Relaxed structures from a DFT study of these cases:
- a Si vacancy with added H near the interface of HfSiO4 on Si(001)
- a Si vacancy near the interface of HfSiO4 on Si(001)

They can include metastable forms and reference structures, such as a clean host or a free molecule. Learned potentials proposed many of the starting structures, and made any amorphous part.

A periodic cell (H5Hf19O88Si122, charge -3), relaxed in r2SCAN:
234
Lattice="10.8885 0 0 0 10.8885 0 -1.2979 0.0441 32.6726" pbc="T T T"
O 3.584 6.813 0.042
O 9.253 1.429 0.128
O 1.212 3.94 0.056
Si 4.822 5.775 0.432
Si 5.632 10.245 0.435
Si 0.253 5.223 0.462
Si 8.113 2.497 0.639
Si 7.438 8.653 0.622
Si 10.354 0.347 0.69
Si 2.553 7.923 0.725
Si 2.285 2.89 0.753
Si 9.33 4.183 1.737
Si 6.483 1.239 1.766
Si 6.454 6.871 1.784
Si 3.844 9.535 1.841
Si 3.846 4.157 1.909
Si 9.193 9.573 1.887
Si 1.046 1.414 2.043
Si 1.105 6.73 2.061
Si 7.889 5.491 3.095
Si 5.193 2.689 3.156
Si 10.56 8.175 3.231
Si 2.47 10.888 3.231
Si 7.856 0.029 3.287
Si 10.583 2.846 3.293
Si 5.127 8.154 3.265
Si 2.506 5.435 3.392
Si 6.564 4.09 4.512
Si 3.807 1.388 4.586
Si 9.225 1.43 4.613
Si 9.19 6.82 4.579
Si 1.084 9.529 4.581
Si 6.495 9.53 4.621
Si 1.078 4.106 4.695
Si 3.826 6.841 4.696
Si 10.612 0.036 5.934
Si 5.144 0.019 5.97
Si 2.444 2.717 5.995
Si 7.878 2.772 5.974
Si 5.217 5.445 5.951
Si 10.575 5.492 5.979
Si 2.428 8.201 6.001
Si 7.856 8.171 5.977
Si 6.514 1.381 7.31
Si 3.821 4.111 7.305
Si 1.058 6.843 7.334
Si 9.243 9.555 7.293
Si 1.073 1.364 7.354
Si 9.232 4.126 7.362
Si 6.529 6.805 7.372
Si 3.786 9.565 7.369
Si 2.425 0.026 8.744
Si -0.289 2.747 8.709
Si 5.177 2.761 8.658
Si 2.451 5.481 8.661
Si -0.311 8.198 8.677
Si 5.148 8.184 8.723
Si 7.871 10.892 8.669
Si 7.889 5.465 8.76
Si 3.826 1.438 10.034
Si 9.204 1.37 10.046
Si 1.102 4.133 10.042
Si 6.492 4.09 10.089
Si 3.788 6.808 10.086
Si 9.227 6.884 10.097
Si 1.037 9.526 10.069
Si 6.544 9.533 10.086
Si 5.181 0.08 11.377
Si 7.845 2.702 11.445
Si 2.496 2.811 11.406
Si -0.256 5.51 11.399
Si 2.403 8.175 11.433
Si -0.352 10.881 11.405
Si 5.193 5.493 11.459
Si 7.806 8.124 11.526
Si 1.075 1.405 12.619
Si 9.244 4.125 12.686
Si 3.756 9.653 12.661
Si 3.821 4.169 12.849
Si 9.176 9.555 12.835
Si 6.494 1.348 12.887
Si 1.085 6.813 12.861
Si 6.325 6.908 12.948
H 4.592 8.886 13.616
Si -0.225 2.778 13.945
Si 2.404 0.088 14.003
Si 7.821 5.432 13.993
Si 5.148 2.768 14.245
Si -0.321 8.199 14.178
Si 2.554 5.583 14.275
Si 7.798 10.826 14.297
Si 9.329 1.444 15.279
Si 4.111 7.114 15.261
Si 1.097 4.072 15.38
Si 9.067 6.829 15.405
Si 1.188 9.565 15.428
Si 3.69 1.363 15.512
Si 6.608 4.11 15.562
Si 6.438 9.435 15.651
Si -0.501 5.301 16.529
Si -0.096 0.221 16.614
Si 5.609 5.951 16.628
Si 2.849 8.447 16.732
Si 8.361 2.981 16.752
Si 4.967 10.767 16.814
Si 2.036 2.475 16.855
Si 7.312 7.598 16.856
O 9.377 4.203 17.231
O 0.918 1.313 17.432
O 3.869 9.644 17.589
H 10.011 10.376 17.64
O 0.292 6.171 17.666
H 5.179 5.59 18.008
O 5.316 0.877 18.112
O 8.199 2.09 18.1
O 2.153 8.156 18.255
O 2.401 3.021 18.354
O 7.643 7.505 18.502
Hf 0.607 7.191 19.24
O 3.13 0.657 19.648
Si 4.759 1.022 19.6
Hf 3.209 9.403 19.71
O -0.327 0.485 19.836
O 9.925 8.571 19.76
Hf 8.825 1.763 19.92
Hf 1.496 2.09 19.88
O 9.814 5.899 20.016
O -0.143 3.261 20.128
O 4.135 7.75 20.189
O 7.521 0.407 20.299
O 5.07 2.456 20.263
O 4.294 5.062 20.268
O 1.904 6.264 20.339
Hf 8.262 7.303 20.316
O 1.291 9.282 20.253
O 8.309 3.662 20.485
Si -0.214 9.865 20.466
O 5.2 10.549 20.451
Si 9.714 4.404 20.715
Si 3.467 6.374 20.761
Si 4.187 3.624 20.997
O 2.655 3.159 21.064
O 7.594 8.994 21.252
Si 6.616 10.37 21.399
O 7.041 6.236 21.657
O 1.356 0.969 21.894
O -0.604 9.902 22.039
O 9.316 1.673 22.125
O 3.151 9.768 22.063
O 9.973 4.737 22.296
O 3.556 6.54 22.355
O 9.278 7.37 22.387
O 4.855 3.898 22.496
O 6.896 0.548 22.645
O 5.726 9.24 22.584
Si 2.643 0.3 22.692
O 3.813 1.359 22.93
Si 7.985 1.661 23.114
Si 9.64 6.027 23.228
Hf 7.316 8.007 23.156
Hf -0.2 0.409 23.271
Hf 6.521 5.07 23.276
Hf 4.079 8.218 23.253
O 7.246 3.076 23.374
O 5.714 6.96 23.864
O 2.031 7.998 24.013
O 8.231 5.843 24.054
O 1.834 10.911 24.097
Hf 4.61 2.671 24.166
O 0.012 6.164 24.219
O 8.865 0.987 24.355
O 7.822 9.108 24.669
Si 1.317 6.818 24.885
O -0.249 10.02 24.938
O 5.682 1.275 25.015
O 3.953 9.187 25.147
O 5.621 4.391 25.181
O 2.429 5.675 25.224
O 3.042 3.123 25.309
Hf 1.72 9.44 25.682
Hf 8.846 10.309 25.763
Si 2.541 4.384 26.191
O 0.949 7.686 26.205
Si 5.903 1.076 26.576
Si 4.514 9.244 26.668
O 7.438 0.658 26.928
O 1.083 4.25 26.927
O -1.058 1.177 26.952
O 5.646 8.144 27.049
O 5.053 10.704 27.073
Hf 5.713 4.403 27.188
O 1.216 10.635 27.198
O 5.619 2.472 27.305
O 3.593 4.603 27.442
O 8.992 9.179 27.4
O 3.161 9.08 27.526
O 7.636 4.693 27.726
Si 0.21 0.765 27.808
O 1.128 2.003 28.401
O 5.203 6.127 28.641
Si 5.808 7.637 28.605
Hf 8.413 1.075 28.67
Hf 0.608 4.086 28.772
O 9.578 3.193 28.886
Si 8.486 8.88 28.893
Si 8.652 4.583 28.977
O -0.918 5.597 29.049
O 7.395 7.667 28.973
O 3.532 0.835 29.058
O -0.581 0.276 29.174
O 7.848 10.248 29.471
Si 2.307 1.685 29.581
O 5.251 3.786 29.555
O 1.625 5.707 29.631
O 4.923 8.551 29.58
Hf 3.692 5.032 29.693
Hf 3.36 9.761 29.651
O 7.184 2.063 29.776
O -1.078 8.49 29.814
O 2.412 3.299 29.888
O 1.627 8.77 29.926
O 7.728 4.54 30.32
Si 6.556 3.384 30.429
Hf 0.187 7.006 30.408
O 1.571 0.671 30.618
Hf 0.199 10.092 30.747
O 3.862 10.254 31.545
O 3.972 5.386 31.579
O -0.946 6.089 31.716
H 6.574 8.302 31.924
O 6.125 3.181 31.961
O -1.047 10.79 32.035
O 0.398 8.419 32.053
H 1.695 2.24 32.33

A periodic cell (H5Hf19O88Si122, charge -3), relaxed in r2SCAN:
234
Lattice="10.8885 0 0 0 10.8885 0 -1.2979 0.0441 32.6726" pbc="T T T"
O 3.593 6.812 0.043
O 9.261 1.426 0.129
O 1.225 3.936 0.056
Si 4.83 5.773 0.438
Si 5.642 10.244 0.442
Si 0.265 5.216 0.468
Si 8.121 2.494 0.642
Si 7.447 8.648 0.627
Si 10.362 0.346 0.696
Si 2.562 7.921 0.728
Si 2.297 2.885 0.755
Si 9.343 4.177 1.74
Si 6.497 1.233 1.772
Si 6.465 6.865 1.79
Si 3.856 9.53 1.845
Si 3.861 4.15 1.91
Si 9.207 9.565 1.887
Si 1.058 1.408 2.047
Si 1.12 6.722 2.066
Si 7.905 5.488 3.094
Si 5.209 2.686 3.16
Si 10.573 8.17 3.232
Si 2.484 10.882 3.237
Si 7.872 0.022 3.288
Si 10.597 2.84 3.298
Si 5.136 8.147 3.271
Si 2.522 5.426 3.395
Si 6.582 4.086 4.511
Si 3.826 1.381 4.588
Si 9.242 1.422 4.617
Si 9.208 6.814 4.579
Si 1.098 9.52 4.583
Si 6.507 9.525 4.617
Si 1.095 4.096 4.698
Si 3.843 6.83 4.7
Si 10.632 0.028 5.934
Si 5.161 0.01 5.967
Si 2.464 2.706 5.997
Si 7.894 2.762 5.972
Si 5.237 5.434 5.95
Si 10.595 5.487 5.978
Si 2.447 8.193 6.001
Si 7.874 8.165 5.973
Si 6.542 1.366 7.312
Si 3.853 4.092 7.306
Si 1.083 6.828 7.338
Si 9.27 9.535 7.288
Si 1.105 1.342 7.36
Si 9.262 4.106 7.353
Si 6.555 6.792 7.368
Si 3.815 9.547 7.368
Si -0.261 2.729 8.703
Si 5.2 2.735 8.665
Si 7.915 5.449 8.745
Si 2.488 5.468 8.662
Si -0.276 8.19 8.677
Si 5.179 8.169 8.723
Si 7.902 10.877 8.663
Si 2.455 10.892 8.752
Si 3.867 1.398 10.049
Si 9.231 1.359 10.043
Si 1.134 4.115 10.031
Si 6.511 4.085 10.076
Si 3.805 6.813 10.088
Si 9.258 6.866 10.075
Si 1.075 9.5 10.084
Si 6.565 9.534 10.078
Si 7.862 2.691 11.427
Si 2.523 2.777 11.393
Si -0.221 5.497 11.377
Si 5.227 5.505 11.449
Si -0.309 10.874 11.4
Si 5.165 10.882 11.419
Si 7.852 8.125 11.491
Si 2.501 8.225 11.473
Si 1.171 1.325 12.638
Si 9.307 4.08 12.657
Si 6.504 1.328 12.849
Si 3.865 4.14 12.818
Si 1.112 6.829 12.817
Si 4.052 9.389 12.832
Si 9.21 9.548 12.823
Si 6.396 6.919 12.917
Si -0.18 2.704 13.917
Si 2.572 10.862 13.939
Si 7.879 5.412 13.952
Si 5.171 2.742 14.229
Si 2.477 5.471 14.209
Si -0.292 8.187 14.171
Si 7.814 10.831 14.268
H 4.228 7.9 14.43
Si 9.332 1.436 15.281
Si 1.06 4.029 15.391
Si 9.076 6.832 15.394
Si 1.21 9.607 15.381
Si 3.701 1.349 15.496
Si 6.64 4.103 15.512
Si 3.851 6.901 15.521
Si 6.43 9.481 15.644
Si -0.509 5.307 16.536
Si -0.082 0.221 16.603
Si 5.672 5.94 16.612
Si 8.362 2.985 16.747
Si 7.314 7.64 16.829
Si 2.776 8.547 16.802
Si 4.974 10.794 16.831
Si 2.05 2.458 16.855
O 9.374 4.206 17.241
O 0.928 1.304 17.439
O 3.853 9.671 17.619
H 10.059 10.332 17.623
O 0.314 6.158 17.672
H 5.254 5.556 17.991
O 5.304 0.898 18.137
O 8.195 2.09 18.093
O 2.08 8.217 18.283
O 2.404 3.018 18.354
O 7.629 7.511 18.484
Hf 0.569 7.184 19.259
Si 4.745 1.036 19.621
O 3.114 0.671 19.672
O -0.345 0.486 19.839
O 9.902 8.579 19.766
Hf 3.179 9.428 19.771
Hf 8.809 1.765 19.918
Hf 1.484 2.103 19.881
O 9.79 5.905 20.008
O -0.159 3.271 20.121
O 4.117 7.759 20.164
O 7.501 0.414 20.303
O 5.057 2.468 20.286
O 4.281 5.072 20.267
O 1.893 6.275 20.337
Hf 8.23 7.312 20.306
O 1.265 9.281 20.314
O 8.29 3.666 20.479
Si -0.241 9.871 20.483
O 5.181 10.56 20.469
Si 9.693 4.408 20.709
Si 3.457 6.388 20.756
Si 4.17 3.638 21.009
O 2.636 3.177 21.067
O 7.572 9 21.248
Si 6.602 10.379 21.408
O 7.022 6.243 21.655
O 1.342 0.976 21.9
O 9.302 1.688 22.126
O 3.145 9.781 22.07
O -0.648 9.92 22.051
O 9.958 4.746 22.288
O 3.553 6.562 22.347
O 9.265 7.377 22.374
O 4.835 3.917 22.507
O 5.716 9.249 22.593
Si 2.631 0.314 22.701
O 6.889 0.555 22.651
O 3.8 1.375 22.933
Si 7.975 1.672 23.118
Si 9.63 6.038 23.22
Hf 7.312 8.014 23.158
Hf -0.213 0.421 23.28
Hf 6.508 5.077 23.283
Hf 4.078 8.225 23.27
O 7.233 3.087 23.374
O 5.706 6.97 23.872
O 8.222 5.859 24.048
O 2.029 8.005 24.017
O 1.825 10.918 24.104
Hf 4.6 2.682 24.177
O 0.005 6.177 24.206
O 8.856 1.001 24.359
O 7.82 9.117 24.666
Si 1.307 6.825 24.884
O -0.258 10.031 24.943
O 5.672 1.28 25.019
O 5.614 4.399 25.184
O 2.416 5.68 25.223
O 3.948 9.198 25.152
O 3.031 3.13 25.315
Hf 1.715 9.445 25.692
Hf 8.839 10.318 25.77
Si 2.532 4.393 26.197
O 0.935 7.692 26.203
Si 5.897 1.082 26.58
Si 4.508 9.25 26.676
O 7.433 0.67 26.931
O 1.075 4.258 26.932
O -1.063 1.181 26.956
O 5.639 8.147 27.049
O 5.052 10.708 27.079
Hf 5.708 4.41 27.197
O 1.209 10.64 27.202
O 5.605 2.479 27.305
O 3.587 4.614 27.443
O 8.985 9.185 27.402
O 3.151 9.086 27.525
O 7.632 4.694 27.727
Si 0.205 0.77 27.815
O 1.126 2.007 28.403
O 5.2 6.131 28.644
Si 5.804 7.641 28.607
Hf 8.41 1.079 28.677
Hf 0.604 4.089 28.779
O 9.574 3.194 28.891
Si 8.484 8.883 28.897
Si 8.649 4.585 28.98
O -0.921 5.598 29.05
O 7.392 7.67 28.972
O 3.535 0.842 29.056
O -0.584 0.281 29.18
O 7.844 10.251 29.474
Si 2.308 1.688 29.581
O 5.248 3.792 29.556
O 1.622 5.709 29.636
O 4.919 8.559 29.577
Hf 3.688 5.037 29.701
Hf 3.359 9.771 29.664
O 7.177 2.067 29.775
O -1.079 8.492 29.816
O 2.41 3.302 29.89
O 1.63 8.771 29.929
O 7.724 4.544 30.321
Si 6.552 3.389 30.433
Hf 0.187 7.007 30.416
O 1.578 0.665 30.612
Hf 0.2 10.091 30.749
O 3.978 5.385 31.582
O 3.87 10.259 31.55
O -0.941 6.082 31.719
H 6.575 8.296 31.926
O 6.127 3.18 31.966
O -1.039 10.791 32.038
O 0.402 8.416 32.056
H 1.705 2.233 32.331

A periodic cell (H5Hf19O88Si122, net moment 1 μB), relaxed in r2SCAN:
234
Lattice="10.8885 0 0 0 10.8885 0 -1.2979 0.0441 32.6726" pbc="T T T"
O 9.247 1.396 0.144
O 1.207 3.908 0.071
O 3.594 6.786 0.08
Si 4.829 5.744 0.439
Si 0.256 5.198 0.457
Si 5.627 10.211 0.452
Si 8.108 2.471 0.633
Si 7.434 8.615 0.627
Si 10.354 0.315 0.688
Si 2.552 7.899 0.726
Si 2.281 2.853 0.752
Si 9.333 4.148 1.74
Si 6.485 1.206 1.769
Si 6.457 6.836 1.799
Si 3.849 4.117 1.905
Si 3.847 9.49 1.869
Si 9.194 9.536 1.882
Si 1.044 1.377 2.049
Si 1.107 6.698 2.063
Si 7.889 5.45 3.098
Si 5.191 2.649 3.157
Si 10.558 8.139 3.228
Si 2.466 10.849 3.24
Si 10.582 2.807 3.299
Si 5.132 8.103 3.293
Si 7.859 10.877 3.284
Si 2.507 5.393 3.386
Si 6.563 4.044 4.511
Si 3.808 1.347 4.586
Si 9.227 1.383 4.614
Si 9.192 6.781 4.572
Si 1.079 9.486 4.582
Si 6.505 9.492 4.628
Si 1.087 4.063 4.692
Si 3.83 6.772 4.712
Si 10.609 10.877 5.941
Si 2.444 2.668 5.998
Si 7.875 2.724 5.966
Si 5.212 5.362 5.973
Si 10.58 5.452 5.963
Si 7.863 8.126 5.978
Si 2.437 8.158 5.987
Si 5.147 10.87 5.966
Si 6.519 1.338 7.316
Si 9.241 4.076 7.333
Si 1.075 6.793 7.314
Si 9.244 9.507 7.309
Si 1.077 1.315 7.356
Si 3.829 4.008 7.353
Si 6.519 6.759 7.355
Si 3.79 9.524 7.357
Si 2.447 5.42 8.65
Si 5.168 2.624 8.738
Si -0.292 2.701 8.69
Si 7.882 5.412 8.711
Si 5.147 8.141 8.707
Si -0.255 8.165 8.661
Si 2.437 10.866 8.745
Si 7.862 10.856 8.676
Si 9.205 1.336 10.034
Si 1.112 4.061 10.023
Si 9.279 6.808 9.992
Si 6.512 4.029 10.06
Si 3.759 6.787 10.053
Si 1.069 9.501 10.085
Si 6.514 9.501 10.087
Si 3.833 1.253 10.164
Si -0.285 5.431 11.337
Si 7.828 2.639 11.437
Si 2.505 2.746 11.407
Si 5.145 5.424 11.37
Si 7.964 8.168 11.363
Si -0.315 10.885 11.392
Si 2.395 8.112 11.466
Si 5.129 10.691 11.618
Si 6.646 6.712 12.616
Si 1.123 1.347 12.655
Si 9.275 4.04 12.653
Si 3.813 4.148 12.825
Si 0.984 6.775 12.781
Si 9.222 9.564 12.807
Si 6.437 1.324 12.883
Si 3.729 9.232 13.077
H 5.935 7.629 13.543
Si -0.155 2.786 13.954
Si 7.908 5.348 14.013
Si 2.394 10.889 14.073
Si 7.865 0.026 14.225
Si 5.123 2.783 14.246
Si 2.48 5.6 14.152
Si -0.33 8.195 14.16
Si 3.827 7.426 15.022
Si 9.255 1.595 15.281
Si 1.095 4.147 15.426
Si 9.054 6.862 15.382
Si 3.633 1.414 15.497
Si 0.999 9.66 15.486
Si 6.501 4.225 15.562
Si 6.771 9.795 15.998
Si 5.496 6.272 16.294
Si -0.258 0.34 16.64
Si -0.523 5.376 16.558
Si 8.27 3.103 16.806
Si 2.715 8.674 16.762
Si 4.904 0.025 16.861
Si 1.999 2.512 16.894
Si 7.337 7.648 16.851
O 9.342 4.282 17.238
O 0.843 1.376 17.364
O 3.836 9.756 17.539
H 4.714 6.074 17.554
O 0.288 6.268 17.639
H 9.831 10.526 17.671
O 5.29 0.985 18.135
O 8.151 2.149 18.094
O 2.181 8.157 18.224
O 2.388 3.016 18.38
O 7.604 7.473 18.464
Hf 0.602 7.232 19.274
Si 4.75 1.079 19.644
O 3.128 0.702 19.669
O 9.902 8.606 19.735
O -0.327 0.513 19.826
Hf 3.221 9.455 19.845
Hf 8.822 1.783 19.938
Hf 1.509 2.153 19.993
O 9.828 5.934 19.995
O -0.131 3.308 20.129
O 4.175 7.784 20.122
O 4.334 5.096 20.239
O 1.269 9.281 20.214
O 7.51 0.427 20.277
O 5.082 2.502 20.297
O 1.944 6.311 20.308
Hf 8.238 7.309 20.337
O 8.316 3.696 20.448
O 5.197 10.581 20.442
Si -0.235 9.891 20.46
Si 9.712 4.441 20.711
Si 3.514 6.415 20.73
Si 4.222 3.688 21.029
O 2.678 3.244 21.106
O 7.589 9.016 21.234
Si 6.62 10.395 21.411
O 7.049 6.255 21.644
O 1.377 1.001 21.889
O 3.147 9.792 22.022
O -0.59 9.924 22.033
O 9.323 1.689 22.089
O 9.959 4.772 22.287
O 3.598 6.594 22.315
O 9.287 7.399 22.334
O 4.877 3.946 22.521
O 6.911 0.591 22.632
O 5.728 9.277 22.578
Si 2.661 0.328 22.697
O 3.834 1.382 22.907
Si 8.013 1.692 23.109
Si 9.657 6.076 23.212
Hf 7.335 8.037 23.167
Hf -0.186 0.415 23.296
Hf 6.55 5.074 23.327
Hf 4.119 8.225 23.299
O 7.317 3.129 23.357
O 5.729 6.997 23.877
O 8.247 5.934 24.046
O 2.078 8.013 24.013
O 1.851 0.032 24.086
Hf 4.582 2.703 24.193
O 0.037 6.217 24.178
O 8.9 1.013 24.336
O 7.838 9.164 24.642
Si 1.343 6.837 24.876
O -0.234 10.039 24.936
O 5.682 1.317 25.006
O 5.632 4.406 25.172
O 2.432 5.676 25.213
O 3.976 9.22 25.155
O 3.02 3.129 25.324
Hf 1.749 9.45 25.709
Hf 8.864 10.335 25.783
Si 2.528 4.399 26.206
O 0.968 7.7 26.196
Si 5.913 1.104 26.569
Si 4.534 9.269 26.683
O 7.451 0.692 26.91
O -1.049 1.179 26.948
O 1.07 4.273 26.934
O 5.653 8.159 27.056
O 5.072 10.73 27.071
Hf 5.715 4.426 27.211
O 1.21 10.633 27.21
O 5.616 2.497 27.297
O 3.588 4.617 27.446
O 8.985 9.179 27.391
O 3.168 9.105 27.52
O 7.632 4.705 27.74
Si 0.213 0.774 27.817
O 1.14 2.009 28.398
O 5.197 6.138 28.647
Si 5.807 7.647 28.614
Hf 8.412 1.091 28.674
Hf 0.606 4.086 28.781
O 9.575 3.196 28.891
Si 8.482 8.886 28.89
Si 8.65 4.588 28.991
O 7.393 7.672 28.981
O 3.549 0.836 29.067
O -0.92 5.601 29.061
O -0.583 0.292 29.181
O 7.846 10.258 29.459
Si 2.319 1.686 29.579
O 5.255 3.799 29.552
O 1.623 5.707 29.643
O 4.918 8.564 29.584
Hf 3.687 5.036 29.7
Hf 3.354 9.766 29.663
O 7.176 2.064 29.781
O -1.079 8.496 29.811
O 2.416 3.299 29.895
O 1.621 8.761 29.922
O 7.728 4.539 30.336
Si 6.552 3.386 30.433
Hf 0.178 7.001 30.399
O 1.582 0.656 30.605
Hf 0.202 10.086 30.734
O 3.983 5.368 31.592
O 3.843 10.232 31.574
O -0.941 6.074 31.727
H 6.56 8.254 31.931
O 6.121 3.168 31.968
O -1.038 10.765 32.045
O 0.412 8.406 32.059
H 1.686 2.192 32.334

A periodic cell (H5Hf19O88Si122, net moment 1 μB), relaxed in r2SCAN:
234
Lattice="10.8885 0 0 0 10.8885 0 -1.2979 0.0441 32.6726" pbc="T T T"
O 1.226 3.939 0.048
O 9.259 1.432 0.13
O 3.607 6.817 0.063
Si 0.268 5.221 0.446
Si 4.841 5.774 0.427
Si 5.645 10.246 0.43
Si 8.117 2.502 0.625
Si 7.452 8.652 0.603
Si 10.363 0.35 0.68
Si 2.3 2.885 0.733
Si 2.564 7.925 0.713
Si 9.347 4.18 1.72
Si 6.498 1.235 1.756
Si 6.472 6.875 1.775
Si 3.863 9.528 1.837
Si 3.864 4.149 1.891
Si 9.207 9.567 1.868
Si 1.062 1.413 2.029
Si 1.123 6.723 2.05
Si 5.211 2.684 3.138
Si 7.908 5.491 3.071
Si 10.578 8.171 3.208
Si 2.49 10.884 3.211
Si 7.875 0.022 3.268
Si 10.601 2.845 3.275
Si 5.147 8.15 3.264
Si 2.526 5.426 3.374
Si 6.586 4.087 4.479
Si 9.211 6.815 4.55
Si 3.829 1.379 4.561
Si 9.248 1.421 4.586
Si 1.107 9.521 4.55
Si 6.522 9.527 4.608
Si 1.101 4.096 4.673
Si 3.847 6.824 4.681
Si 5.169 0.02 5.947
Si 10.643 0.029 5.898
Si 7.902 2.771 5.934
Si 5.241 5.424 5.928
Si 10.594 5.485 5.944
Si 2.466 2.7 5.967
Si 2.448 8.193 5.97
Si 7.889 8.165 5.953
Si 1.099 1.348 7.327
Si 6.547 1.394 7.279
Si 3.846 4.081 7.279
Si 9.262 4.109 7.322
Si 1.075 6.828 7.298
Si 6.555 6.793 7.333
Si 9.287 9.549 7.261
Si 3.812 9.555 7.329
Si 7.929 0.028 8.608
Si 2.454 5.444 8.609
Si -0.261 2.733 8.677
Si 5.197 2.738 8.654
Si 7.915 5.451 8.712
Si -0.259 8.198 8.655
Si 5.178 8.172 8.675
Si 2.456 10.896 8.712
Si 3.85 1.39 10.023
Si 9.25 1.366 10.027
Si 1.129 4.098 10.015
Si 3.78 6.787 9.997
Si 9.284 6.843 10.029
Si 6.59 9.563 9.98
Si 6.535 4.08 10.055
Si 1.098 9.514 10.059
Si 7.87 2.694 11.422
Si 2.526 2.769 11.387
Si -0.229 5.484 11.366
Si 5.152 5.474 11.384
Si 2.476 8.138 11.422
Si 7.907 8.202 11.385
Si -0.282 10.88 11.385
Si 5.225 10.897 11.359
Si 1.182 1.323 12.637
Si 9.241 4.143 12.658
Si 6.388 6.978 12.678
Si 4.042 9.379 12.67
Si 6.502 1.34 12.84
Si 3.854 4.126 12.828
Si 1.101 6.793 12.82
Si 9.249 9.543 12.797
Si -0.206 2.736 13.931
Si 7.777 5.507 14.011
Si 2.605 10.801 13.98
Si 5.171 2.739 14.234
Si 2.468 5.449 14.22
Si -0.292 8.164 14.155
Si 7.858 10.846 14.208
H 4.369 7.789 14.697
Si 9.328 1.438 15.281
Si 1.062 4.017 15.423
Si 9.095 6.827 15.414
Si 1.2 9.555 15.372
Si 3.698 1.349 15.494
Si 6.619 4.097 15.547
Si 3.774 6.816 15.663
Si 6.725 9.659 15.927
Si -0.103 0.176 16.571
Si -0.493 5.303 16.575
Si 5.643 5.886 16.709
Si 8.37 2.969 16.779
Si 2.024 2.42 16.883
Si 7.342 7.556 16.881
Si 2.719 8.537 16.872
Si 4.917 10.806 16.871
O 9.377 4.198 17.245
O 0.911 1.25 17.355
O 3.86 9.641 17.546
H 10.034 10.282 17.584
O 0.306 6.208 17.665
O 8.193 2.053 18.089
H 5.306 5.532 18.11
O 5.294 0.88 18.15
O 2.011 8.291 18.328
O 2.371 2.959 18.371
O 7.619 7.508 18.502
Hf 0.541 7.178 19.322
Si 4.737 1.02 19.65
O 3.108 0.651 19.666
O -0.339 0.456 19.843
O 9.877 8.577 19.781
Hf 3.146 9.431 19.927
Hf 8.81 1.729 19.952
Hf 1.489 2.112 19.994
O 9.785 5.892 20.012
O -0.147 3.27 20.146
O 4.121 7.749 20.087
O 7.485 0.393 20.305
O 5.052 2.46 20.283
O 4.308 5.061 20.262
O 1.92 6.259 20.308
O 8.29 3.644 20.445
Hf 8.211 7.293 20.372
O 1.23 9.209 20.416
Si -0.268 9.851 20.529
O 5.17 10.55 20.492
Si 9.68 4.394 20.724
Si 3.486 6.386 20.734
Si 4.202 3.643 21.035
O 2.658 3.199 21.106
O 7.564 8.991 21.274
Si 6.595 10.37 21.446
O 7.017 6.229 21.667
O 1.356 0.963 21.904
O 9.304 1.68 22.109
O 3.147 9.778 22.081
O -0.687 9.928 22.085
O 9.922 4.736 22.3
O 3.581 6.593 22.314
O 9.268 7.368 22.354
O 4.859 3.91 22.527
O 5.712 9.251 22.619
Si 2.639 0.314 22.734
O 6.89 0.574 22.659
O 3.806 1.375 22.928
Si 7.992 1.679 23.124
Si 9.634 6.041 23.228
Hf 7.32 8.012 23.204
Hf -0.212 0.412 23.325
Hf 6.524 5.052 23.338
Hf 4.105 8.202 23.334
O 7.295 3.114 23.375
O 5.709 6.972 23.908
O 2.055 8.003 24.031
O 8.225 5.908 24.066
O 1.826 10.918 24.121
Hf 4.561 2.688 24.215
O 0.023 6.186 24.183
O 8.878 1.01 24.357
O 7.816 9.148 24.671
Si 1.319 6.824 24.888
O 5.653 1.294 25.025
O -0.258 10.032 24.962
O 5.606 4.39 25.181
O 2.422 5.673 25.217
O 3.955 9.222 25.17
O 2.995 3.12 25.338
Hf 1.724 9.437 25.731
Hf 8.84 10.332 25.801
Si 2.512 4.398 26.212
O 0.937 7.684 26.208
Si 5.892 1.095 26.589
Si 4.517 9.264 26.694
O 7.434 0.694 26.926
O 1.053 4.282 26.937
O -1.065 1.184 26.953
O 5.639 8.153 27.059
O 5.062 10.718 27.1
Hf 5.7 4.422 27.221
O 1.193 10.629 27.229
O 5.596 2.493 27.306
O 8.97 9.183 27.408
O 3.573 4.62 27.451
O 3.148 9.097 27.526
O 7.62 4.71 27.735
Si 0.198 0.782 27.822
O 1.126 2.02 28.394
O 5.186 6.141 28.649
Si 5.795 7.649 28.619
Hf 8.4 1.101 28.685
Hf 0.592 4.096 28.784
O 9.563 3.208 28.894
Si 8.467 8.896 28.907
Si 8.64 4.601 28.987
O 7.38 7.68 28.994
O 3.538 0.851 29.051
O -0.93 5.613 29.055
O -0.596 0.308 29.188
O 5.243 3.807 29.546
O 7.833 10.269 29.474
Si 2.31 1.698 29.571
O 1.615 5.718 29.64
O 4.903 8.568 29.583
Hf 3.674 5.047 29.697
Hf 3.347 9.783 29.657
O 7.165 2.079 29.787
O -1.089 8.511 29.818
O 2.405 3.31 29.893
O 1.617 8.773 29.921
O 7.716 4.558 30.33
Si 6.542 3.405 30.431
Hf 0.175 7.018 30.392
O 1.581 0.666 30.599
Hf 0.199 10.099 30.733
O 3.988 5.385 31.584
O 3.859 10.269 31.553
O -0.948 6.098 31.716
H 6.582 8.294 31.908
O 6.114 3.195 31.967
O -1.034 10.791 32.039
O 0.408 8.423 32.054
H 1.71 2.224 32.319
